First-principles data

According to r2SCAN, Si: the Si(001) surface with 1 F, 1 Ge and 1 H added, and 1 Si removed, structure 5c8536 has an E − E_start of -0.42 eV.
According to r2SCAN, La2Ir5B4 [Fmmm] has an average volume per atom of 14.5 Å^3/atom.
According to r2SCAN, hexagonal ordered Hf0.5Zr0.5Al2 [P6_3mc] has an average volume per atom of 17.3 Å^3/atom.
According to VASP (PBE, rigid bands), H–Ge1Si3–H with 1.6×10¹³ excess electrons per cm² under a strain of +1.5% has an electric-field-induced band gap shift of 115 meV and a capacitance-equivalent SiO₂ thickness of 1.75 nm.
At the r2SCAN level, ZrCuAl2 [P4/mmm] shows a net magnetic moment μ of 0.00 μ_B/atom.
At the PET-OMat scaled to r²SCAN, in a cluster expansion on structures that the potential relaxed and DFT didn't level, ErOsSi [Pnma] (pair: Os Si) shows an antisite fraction at 1000 K (MLIP cluster expansion scaled to DFT) of 0.0 % and a DFT-scaled ordering energy (ML potential cluster expansion) of 245 meV per atom.
At the r2SCAN level, tetragonal Y2Cu2In [P4/mbm] shows a net magnetic moment μ of 0.00 μ_B/atom.
At the VASP (LAK) level, AlSb on +0.9%-strained GaInPAs (cation first) (remark: positive if it keeps its carrier in the second material) shows a ΔE_v of -0.766 eV and a conduction band edge discontinuity at the interface of 0.433 eV.
According to r²SCAN, with faces that a learned potential relaxed and DFT didn't, Gd2O2Se [P-3m1] (face: (0 0 1)) has an E_f (5 nm NP, from slabs relaxed by MLIP, not DFT) of -3.195 eV per atom.
When CuFeO2 (R-3m) is measured, the density is 5.41 g/cm³ (delafossite). According to r²SCAN+U, delafossite cuprous ferrite [R-3m] has a mass density of 5.50 g/cm³ and an E_compound − E_competing phases of 9 meV per atom.
At the r2SCAN level, SiC: 4H-SiC with 3 N added and 1 C removed, structure cfcb77 shows an E − E_start of -0.99 eV.
At the PBE hop and exchange barriers with kinetic Monte Carlo level, Pd/Pd(100) (ε = −2%, T = 505 K, F = 0.5 ML/s) shows an atoms incorporated in the seed via site exchange of 0.0 %.
According to r²SCAN+rVV10, orthorhombic InGaS3 [Cmc2_1] has an average volume per atom of 22.3 Å^3/atom.
At the VASP (mBJ) level, the Ga2In2As3P system at a strain level of +0.1 percent shows a direct electron Auger coefficient Cn (log10) of -29.07 cm⁶/s and a min(ΔE_ΓX, ΔE_ΓL) of 0.405 eV.
At the r2SCAN level, orthorhombic MoIrP [Pnma] shows a mass density of 12.76 g/cm³, an E_compound − E_competing phases of 47 meV per atom, a cohesive energy per atom of 5.93 eV per atom and an electronic density of states at the Fermi level N(E_F) of 0.19 per eV per atom.
According to VASP (PBEsol, Makov-Payne), S-doped Al32Ga16N48 under −1% strain has a (+/−) level depth of -0.472 eV, an effective electron correlation energy U of 1.04 eV and an optical ionisation energy (E_opt) of 0.238 eV.